First-principles data

MgIn6Sn2 (P-3m1, trigonal), (10-10) face, 9.0 Å film / DFT-PBEsol / workfunction: 4.02 eV